First-principles data

According to r2SCAN, Sr2Ag3 (Immm) has an occupation n_4d per Ag atom of 9.9 and a normalized first moment of the occupied Ag 4d projected density of states about EF of -4.90 eV.

At the r2SCAN level, hexagonal Mg2RhIn intermetallic (No. 194) shows an occupation n_4d per Rh atom of 8.8, a normalized first moment of the occupied Rh 4d projected density of states about EF of -2.20 eV, an occupation n_5s per In atom of 1.4, a normalized first moment of the occupied In 5s projected density of states about EF of -5.89 eV, an occupation n_5p per In atom of 2.7 and a normalized first moment of the occupied In 5p projected density of states about EF of -2.80 eV.